Computed values

- amorphous In-Ga-Zn oxide (In:Ga:Zn = 3:1:2), O atom (bonded to 2 In, 1 Ga and 1 Zn; 3.60 Å from the defect) at an O vacancy (charge 0; the missing O was bonded to 1 In, 1 Ga and 2 Zn; nearest metals Ga at 1.8 Å, Zn at 1.9 Å, Zn at 2.4 Å, In at 2.5 Å and In at 3.4 Å): r2SCAN (remark: not checked against measurements; a learned potential made the glass; with the core hole its sign may differ) initial-state O 1s binding energy relative to the average for oxygen in the defect-free film -0.28 eV, ΔE$_B$(O 1s, initial state) with respect to the same site in the defect-free cell 0.04 eV
- gas-phase dissociative ionization e⁻ + InMe3(OH2) → InMe3 + H2O⁺ + 2 e⁻: CCSD(T)//ωB97X-D3(BJ) (remark: not checked against measurements) 0 K thermochemical limit for the reaction 12.94 eV